Simulation summary

As measured, unstrained CaO2 (tetragonal, I4/mmm) has a refractive index of 1.895 (at 589 nm). CaO2 in C2/c (+2% uniaxial strain along [010]) was studied in HSE06+BSE, where its binding energy of the lowest direct exciton equals 2.008 eV, its energy of the lowest bright exciton equals 4.780 eV and its refractive index at 589 nm with excitons equals 1.861.